crystal & system & theory & remark & ΔE$_B$(Hf 4f7/2) relative to the substrate line [eV] \\
\hline
HfO$_2$(-111) (monoclinic, hydroxylated, 2.3 terminal OH + 2.3 bridging OH + 2.3 H$_2$O per nm²) & surface Hf atom (bonded to 6 O and H; 2.0 Å below the adsorbate-free surface's top heavy atom) beside the adsorbed product of the step O-H* + SiH3(NiPr2) → O-SiH3* + HNiPr2, θ = 0.76 nm⁻² & HSE06 ΔSCF on r2SCAN+rVV10 geometries & its lab check passed, but had no case like this; the product may have lower forms; less sure for a transition metal in a compound & 0.28 \\